First-principles data

According to optB88-vdW//rev-vdW-DF2, the reaction Zn(C2H5)2* → Zn(C2H5)* + C2H5* on Ru(0001) precovered with 3.1 Me-amd per nm² (1.59 nm² cell, Me-amd: N,N'-dimethylacetamidinate) (remark: the same calculation in rev-vdW-DF2 missed its lab check on clean surfaces' barriers; the clean surface's cell may differ in width; the clean surface's value is doubtful) has an ETS(covered) − ETS(clean), both relative to the gas phase of 0.53 eV. According to rev-vdW-DF2, the reaction Ir(EtCp)(chd)* + O* → Ir(cyclo[C(CHCH3)CHCHCHCH])(chd)* + OH* on Ir(211) precovered with 7.7 O per nm² (1.82 nm² cell, chd: 1,3-cyclohexadiene) (remark: this method missed its lab check on clean surfaces' barriers; the clean surface's cell may differ in width) has an ETS(covered) − ETS(clean), both relative to the gas phase of 3.69 eV. At the RPBE//rev-vdW-DF2 level, Rh(acac)3* → Rh(CH₃C(O)CHC(CH₂)O)(acac)2* + H* on O-modified Rh(211) (O coverage 5.6 nm⁻²) (1.78 nm² cell, acac: acetylacetonate) shows an ETS(covered) − ETS(clean), both relative to the gas phase of 0.39 eV. At the optB88-vdW//rev-vdW-DF2 level, the reaction Mo((CH3)3CN)2(N(CH3)2)2* → Mo(CH3C(CH2)(CH3)N)((CH3)3CN)(N(CH3)2)2* + H* on Mo(321) precovered with 3.0 N(CH3)2 per nm² (1.67 nm² cell) (remark: the same calculation in rev-vdW-DF2 missed its lab check on clean surfaces' barriers; it binds differently on the clean surface) shows an ETS(covered) − ETS(clean), both relative to the gas phase of 3.92 eV.